Calculated properties

compound	space group	theory	result
Br<sub>10</sub>K<sub>3</sub>Mo<sub>2</sub>O	I4/mmm, no. 139	MACE-MPA-0 (machine-learned potential)	arithmetic mean of the Voigt and Reuss shear moduli 3.83 GPa; VRH Young's modulus 10.36 GPa; elastic constant C<sub>11</sub> 17.24 GPa; elastic constant C<sub>12</sub> 5.17 GPa; elastic constant C<sub>13</sub> 10.67 GPa; elastic constant C<sub>33</sub> 22.22 GPa
S<sub>2</sub>SeTeZn<sub>4</sub>	P3m1, no. 156	PBE	arithmetic mean of the Voigt and Reuss shear moduli 27.60 GPa; VRH Young's modulus 71.26 GPa; elastic constant C<sub>11</sub> 95.47 GPa; elastic constant C<sub>12</sub> 40.91 GPa; elastic constant C<sub>13</sub> 31.42 GPa